Calculations on Cr3Al (Pm-3n) with r²SCAN yield an elastic modulus c11 of 180 GPa, an elastic modulus c12 of 42.8 GPa and an elastic modulus c44 of 70.9 GPa.
Calculations on CaPtInGa (C2/m) with r²SCAN yield an elastic modulus c46 of 3.4 GPa.
With r²SCAN, we obtain for tetragonal AuSi2SrZn (I-4m2, no. 119) an elastic modulus c11 of 151 GPa, an elastic modulus c12 of 38.5 GPa, an elastic modulus c13 of 56.9 GPa, an elastic modulus c33 of 167 GPa, an elastic modulus c44 of 58.6 GPa and an elastic modulus c66 of 36.6 GPa.
Calculations on monoclinic IrLa2LiO6 (P2_1/c, no. 14) with r²SCAN yield an elastic modulus c11 of 187 GPa, an elastic modulus c12 of 84.9 GPa, an elastic modulus c13 of 87.8 GPa, an elastic modulus c22 of 115 GPa, an elastic modulus c23 of 73.8 GPa and an elastic modulus c33 of 203 GPa.